| compound | system | functional | remark | quadrupole coupling C_Q of ¹⁷O [MHz] |
|---|---|---|---|---|
| InGaZnO4 with an amorphous structure | O atom (bonded to 2 Ga and 1 Zn; 2.88 Å from the defect) at interstitial H (charge -1; as H on metal; nearest metals In at 2.1 Å, In at 2.1 Å, Zn at 2.7 Å, Ga at 2.7 Å and In at 2.7 Å) | LAK on r2SCAN geometries | such values missed their lab check; a learned potential made the glass; usually not the lowest form at this charge | 3.54 |